Calculated properties

At the PBE level, WMoN2 in Pmm2 (-0.5% uniaxial strain along [001]) shows a longest distance from W to its first shell of neighbours of 2.199 Å and a mean transverse strain of 0.114 %.
According to LDA, Sn2SSe in R-3m, No. 166 has a volume of 24 Å³/atom.
At the MACE-MPA-0 (machine-learned potential) level, Sn2PbSrO6 in I-42m, No. 121 (uniaxial strain ∥ [001]: +2%) shows an energy relative to the unstrained cell of 3.076 meV/atom and a uniaxial stress, positive in tension of 3.494 GPa.
At the SCAN level, a sheet of Mo2S3Se (+0.75% uniaxial strain along a shortest lattice vector) (remark: doubtful) shows an ionization energy of 5.8 eV.